Calculated properties

## rubidium silver bismuth chloride (I4/m)
r²SCAN+rVV10 results
mean Bader basin volume (Rb): 29.7 Å³
mean Bader basin volume (Ag): 18.5 Å³
mean Bader basin volume (Bi): 20.0 Å³
mean Bader basin volume (Cl): 32.5 Å³

## ThAu2Rb2Se4 (C2/m)
r²SCAN+rVV10 results
mean Bader basin volume (Rb): 27.5 Å³
mean Bader basin volume (Au): 23.9 Å³
mean Bader basin volume (Th): 21.2 Å³
mean Bader basin volume (Se): 32.5 Å³

## V2AgS4 (C2/m)
r²SCAN results
mean Bader basin volume (Ag): 18.0 Å³
mean Bader basin volume (V): 9.1 Å³
mean Bader basin volume (S): 22.8 Å³

## inverse Heusler CoFe2Ti
r²SCAN results
mean Bader basin volume (Ti): 9.3 Å³
mean Bader basin volume (Fe): 13.0 Å³
mean Bader basin volume (Co): 13.8 Å³

## ZnBiCl5 (C2/c)
r²SCAN+rVV10 results
mean Bader basin volume (Bi): 20.4 Å³
mean Bader basin volume (Zn): 12.8 Å³
mean Bader basin volume (Cl): 33.3 Å³

## SnNb4Ti (Cmmm)
r²SCAN results
mean Bader basin volume (Ti): 12.3 Å³
mean Bader basin volume (Nb): 18.5 Å³
mean Bader basin volume (Sn): 24.1 Å³

## NiFe3 (P4/mmm)
r²SCAN results
mean Bader basin volume (Fe): 11.3 Å³
mean Bader basin volume (Ni): 12.3 Å³

## strontium magnesium niobate (P-3m1)
r²SCAN results
mean Bader basin volume (Sr): 16.4 Å³
mean Bader basin volume (Mg): 4.3 Å³
mean Bader basin volume (Nb): 8.6 Å³
mean Bader basin volume (O): 13.6 Å³

## SrCo2(PO4)2·2H2O (C2/m)
r²SCAN+U results
mean Bader basin volume (Sr): 17.2 Å³
mean Bader basin volume (Co): 9.0 Å³
mean Bader basin volume (H): 1.4 Å³
mean Bader basin volume (P): 2.8 Å³
mean Bader basin volume (O): 13.8 Å³

## CsNp3O9 (P-1)
r²SCAN+U results
mean Bader basin volume (Cs): 38.4 Å³
mean Bader basin volume (Np): 14.7 Å³
mean Bader basin volume (O): 16.5 Å³

## Pt3Rh3V2 (P-6m2)
r²SCAN results
mean Bader basin volume (V): 9.0 Å³
mean Bader basin volume (Rh): 14.8 Å³
mean Bader basin volume (Pt): 16.6 Å³

## Cu2RbCs3P2 (Pm)
r²SCAN+rVV10 results
mean Bader basin volume (Cs): 35.8 Å³
mean Bader basin volume (Rb): 28.2 Å³
mean Bader basin volume (Cu): 21.3 Å³
mean Bader basin volume (P): 35.4 Å³

## Fr3SiSe3 (C2/m)
r²SCAN+rVV10 results
mean Bader basin volume (Fr): 44.2 Å³
mean Bader basin volume (Si): 11.9 Å³
mean Bader basin volume (Se): 42.3 Å³

## Ag6Y5Sr (Cmmm)
r²SCAN results
mean Bader basin volume (Sr): 19.3 Å³
mean Bader basin volume (Y): 17.6 Å³
mean Bader basin volume (Ag): 31.3 Å³

## Ga2Ru4CrSc (P4/mmm)
r²SCAN results
mean Bader basin volume (Sc): 9.1 Å³
mean Bader basin volume (Cr): 9.7 Å³
mean Bader basin volume (Ru): 17.2 Å³
mean Bader basin volume (Ga): 11.9 Å³

## BiNa2AtO6 (P2_1/c)
r²SCAN results
mean Bader basin volume (Na): 8.2 Å³
mean Bader basin volume (Bi): 12.9 Å³
mean Bader basin volume (At): 14.1 Å³
mean Bader basin volume (O): 15.0 Å³

## ThSiSe (I4/mmm)
r²SCAN results
mean Bader basin volume (Th): 21.4 Å³
mean Bader basin volume (Si): 22.4 Å³
mean Bader basin volume (Se): 27.3 Å³

## CuGd3GeS7 (P6_3)
r²SCAN results
mean Bader basin volume (Gd): 16.6 Å³
mean Bader basin volume (Cu): 12.9 Å³
mean Bader basin volume (Ge): 11.8 Å³
mean Bader basin volume (S): 25.1 Å³

## (H3O)Cr(H5O2)F5·2H2O (Pc)
r²SCAN+U+rVV10 results
mean Bader basin volume (Cr): 7.4 Å³
mean Bader basin volume (O): 18.3 Å³
mean Bader basin volume (H): 1.5 Å³
mean Bader basin volume (F): 14.9 Å³

## Mn2Sb2O7 (Fd-3m)
r²SCAN+U results
mean Bader basin volume (Mn): 11.1 Å³
mean Bader basin volume (Sb): 8.5 Å³
mean Bader basin volume (O): 13.1 Å³

## Mg30CoAlO32 (P4/mmm)
r²SCAN+U results
mean Bader basin volume (Mg): 4.4 Å³
mean Bader basin volume (Co): 10.9 Å³
mean Bader basin volume (Al): 3.3 Å³
mean Bader basin volume (O): 13.9 Å³

## InPtPd2 (Pmmn)
r²SCAN results
mean Bader basin volume (Pd): 15.8 Å³
mean Bader basin volume (Pt): 18.6 Å³
mean Bader basin volume (In): 14.2 Å³

## Zr2Hf2O (P4/mmm)
r²SCAN results
mean Bader basin volume (Hf): 22.5 Å³
mean Bader basin volume (Zr): 18.6 Å³
mean Bader basin volume (O): 10.2 Å³

## Ca(OH)I·4H2O (P-1)
r²SCAN+rVV10 results
mean Bader basin volume (Ca): 12.0 Å³
mean Bader basin volume (O): 15.8 Å³
mean Bader basin volume (H): 2.1 Å³
mean Bader basin volume (I): 50.9 Å³

## Rb7Cu3O8 (P1)
r²SCAN results
mean Bader basin volume (Rb): 25.5 Å³
mean Bader basin volume (Cu): 13.1 Å³
mean Bader basin volume (O): 16.3 Å³

## Ba4Ag2O (I4/mmm)
r²SCAN results
mean Bader basin volume (Ba): 32.4 Å³
mean Bader basin volume (Ag): 50.1 Å³
mean Bader basin volume (O): 17.4 Å³

## YbK3Si2O7 (P6_3/mcm)
r²SCAN results
mean Bader basin volume (K): 19.3 Å³
mean Bader basin volume (Yb): 12.5 Å³
mean Bader basin volume (Si): 2.8 Å³
mean Bader basin volume (O): 16.8 Å³

## Zr2Cr3Ru (Cmcm)
r²SCAN results
mean Bader basin volume (Zr): 15.1 Å³
mean Bader basin volume (Cr): 15.0 Å³
mean Bader basin volume (Ru): 22.6 Å³

## Au5Pd6S (Immm)
r²SCAN results
mean Bader basin volume (Pd): 14.9 Å³
mean Bader basin volume (Au): 17.9 Å³
mean Bader basin volume (S): 13.4 Å³

## InLi3Br6 (C2/c)
r²SCAN+rVV10 results
mean Bader basin volume (Li): 3.9 Å³
mean Bader basin volume (In): 14.9 Å³
mean Bader basin volume (Br): 36.4 Å³

## CoMnP2 (Pmc2_1)
r²SCAN results
mean Bader basin volume (Mn): 9.2 Å³
mean Bader basin volume (Co): 9.6 Å³
mean Bader basin volume (P): 14.0 Å³

## NbCs2Br5Cl (I4mm)
r²SCAN+rVV10 results
mean Bader basin volume (Cs): 36.6 Å³
mean Bader basin volume (Nb): 13.1 Å³
mean Bader basin volume (Br): 36.5 Å³
mean Bader basin volume (Cl): 32.0 Å³